DFT results

PBEsol gives CsInS$_{2}$ (#15) a static k value of 8.2.
LAK gives BeZnS$_{2}$ (#115) (+1.5% axial strain in the [001] direction) an energy relative to the unstrained structure of 0.880 meV per atom and a σ (uniaxial, tension positive) of 1.424 GPa.
MS1 predicts that CaMgZn$_{2}$Al (#119) has a density of states within about 0.2 eV of the Fermi energy of 0.469 states/eV per atom.
r²SCAN predicts that N$_{2}$H$_{8}$AtCl (#216) has a cell volume per atom of 12.2 A^3/atom.